{"compound": "LiTbMgWN4", "space_group": "Pc", "method": "r²SCAN", "high-frequency relative permittivity": 5.10, "wavenumber of the lowest optical phonon at the Γ point [cm^-1]": 82, "highest zone-centre vibrational frequency including the LO shift [cm^-1]": 908, "average polar-mode frequency ⟨ω⟩ [cm^-1]": 242}
{"compound": "AgIr3S6", "space_group": "C2/m", "method": "HSE06", "high-frequency relative permittivity": 9.14, "wavenumber of the lowest optical phonon at the Γ point [cm^-1]": 40, "highest zone-centre vibrational frequency including the LO shift [cm^-1]": 456}
{"compound": "PtS2", "space_group": "R-3m", "method": "HSE06+D3", "high-frequency relative permittivity": 10.82, "wavenumber of the lowest optical phonon at the Γ point [cm^-1]": 328, "highest zone-centre vibrational frequency including the LO shift [cm^-1]": 365}
{"compound": "CaV2O6", "space_group": "C2/m", "method": "r2SCAN+U", "high-frequency relative permittivity": 3.73, "lowest optical phonon frequency [cm^-1]": 114, "highest zone-centre vibrational frequency including the LO shift [cm^-1]": 1052, "maximum principal refractive index n_max": 2.06, "largest principal Born effective charge of V [e]": 5.79}
{"compound": "HgTi2O5", "space_group": "P-1", "method": "r2SCANh", "high-frequency relative permittivity": 3.81, "wavenumber of the lowest optical phonon at the Γ point [cm^-1]": 50, "highest zone-centre vibrational frequency including the LO shift [cm^-1]": 965}
{"compound": "KBa7Fe2Ti3Nb3O24", "space_group": "R3m", "method": "PBEsol+U", "high-frequency relative permittivity": 6.27, "wavenumber of the lowest optical phonon at the Γ point [cm^-1]": 91, "highest zone-centre vibrational frequency including the LO shift [cm^-1]": 791, "average polar-mode frequency ⟨ω⟩ [cm^-1]": 114}
{"compound": "TiV2O7", "space_group": "P1", "method": "r2SCAN+U", "high-frequency relative permittivity": 6.26, "lowest optical phonon frequency [cm^-1]": 62, "highest zone-centre vibrational frequency including the LO shift [cm^-1]": 1064, "largest principal Born effective charge of Ti [e]": 9.94, "maximum principal refractive index n_max": 2.64}
{"compound": "CrTiNbO6", "space_group": "P3", "method": "PBEsol+U", "high-frequency relative permittivity": 7.79, "wavenumber of the lowest optical phonon at the Γ point [cm^-1]": 95, "highest zone-centre vibrational frequency including the LO shift [cm^-1]": 799, "birefringence in the static limit": 6.79, "lowest polar transverse optical phonon frequency ωTO [cm^-1]": 95}
{"compound": "Hf2TiSiO8", "space_group": "I-4", "method": "r²SCAN", "high-frequency relative permittivity": 4.72, "lowest optical phonon frequency [cm^-1]": 131, "highest zone-centre vibrational frequency including the LO shift [cm^-1]": 955, "maximum principal refractive index n_max": 2.21, "largest principal Born effective charge of Hf [e]": 5.91}
{"compound": "Bi3NbO7", "space_group": "P21", "method": "HSE06", "high-frequency relative permittivity": 5.44, "wavenumber of the lowest optical phonon at the Γ point [cm^-1]": 51, "highest zone-centre vibrational frequency including the LO shift [cm^-1]": 862}
{"compound": "Zn(OH)2·H2O", "space_group": "P31c", "method": "r²SCAN", "high-frequency relative permittivity": 2.18, "wavenumber of the lowest optical phonon at the Γ point [cm^-1]": 40, "highest zone-centre vibrational frequency including the LO shift [cm^-1]": 3711, "average polar-mode frequency ⟨ω⟩ [cm^-1]": 93}
{"compound": "AlCrV2O8", "space_group": "C2/m", "method": "HSE06, on the structure from r2SCAN+U", "high-frequency relative permittivity": 4.20}
{"compound": "ordered Sc0.125Ga0.875N", "space_group": "Cm", "method": "r²SCAN", "high-frequency relative permittivity": 5.61, "wavenumber of the lowest optical phonon at the Γ point [cm^-1]": 135, "highest zone-centre vibrational frequency including the LO shift [cm^-1]": 740, "average polar-mode frequency ⟨ω⟩ [cm^-1]": 531}
{"compound": "Al2O3", "space_group": "C2/m", "measured": "Al2O3 (phase not stated): electronic permittivity = 3.13", "method": "r²SCAN", "high-frequency relative permittivity": 2.70, "wavenumber of the lowest optical phonon at the Γ point [cm^-1]": 65, "highest zone-centre vibrational frequency including the LO shift [cm^-1]": 1199}
{"compound": "TlLuAu2Br6", "space_group": "P1", "method": "HSEsol", "high-frequency relative permittivity": 3.67, "wavenumber of the lowest optical phonon at the Γ point [cm^-1]": 16, "highest zone-centre vibrational frequency including the LO shift [cm^-1]": 248}
{"compound": "Cs2MgHfO4", "space_group": "I-4", "method": "PBE0", "high-frequency relative permittivity": 2.91, "wavenumber of the lowest optical phonon at the Γ point [cm^-1]": 50, "highest zone-centre vibrational frequency including the LO shift [cm^-1]": 799}
{"compound": "Li2Ca3Ge2Te4Se2", "space_group": "R-3m", "method": "r²SCAN", "high-frequency relative permittivity": 9.28}
{"compound": "Tl2Hg4GaCl9", "space_group": "P-1", "method": "HSEsol", "high-frequency relative permittivity": 3.42, "wavenumber of the lowest optical phonon at the Γ point [cm^-1]": 11, "highest zone-centre vibrational frequency including the LO shift [cm^-1]": 408}
{"compound": "ScNbO4", "space_group": "P2_12_12", "method": "r²SCAN", "high-frequency relative permittivity": 5.40, "wavenumber of the lowest optical phonon at the Γ point [cm^-1]": 86, "highest zone-centre vibrational frequency including the LO shift [cm^-1]": 819, "average polar-mode frequency ⟨ω⟩ [cm^-1]": 110}
{"compound": "YNbO2(SeO3)2", "space_group": "Cmce", "method": "r²SCAN", "high-frequency relative permittivity": 4.12, "wavenumber of the lowest optical phonon at the Γ point [cm^-1]": -125, "highest zone-centre vibrational frequency including the LO shift [cm^-1]": 951}
{"compound": "rhombohedral BaTiO3", "space_group": "R3m", "measured": "BaTiO3 (P4mm): electronic permittivity = 5.76 (approximate, square of visible refractive index 2.4)", "method": "r²SCAN", "high-frequency relative permittivity": 5.24, "wavenumber of the lowest optical phonon at the Γ point [cm^-1]": 170, "highest zone-centre vibrational frequency including the LO shift [cm^-1]": 708, "average polar-mode frequency ⟨ω⟩ [cm^-1]": 224}
{"compound": "Li2Ti3Pd2AuIn3", "space_group": "P3m1", "method": "HSEsol", "high-frequency relative permittivity": 22.63, "wavenumber of the lowest optical phonon at the Γ point [cm^-1]": 65, "highest zone-centre vibrational frequency including the LO shift [cm^-1]": 410}
{"compound": "LaZrSbO6", "space_group": "P312", "method": "PBE0", "high-frequency relative permittivity": 3.64, "wavenumber of the lowest optical phonon at the Γ point [cm^-1]": 103, "highest zone-centre vibrational frequency including the LO shift [cm^-1]": 707}
{"compound": "K2Mg3Te4", "space_group": "Cm", "method": "r²SCAN", "high-frequency relative permittivity": 4.48}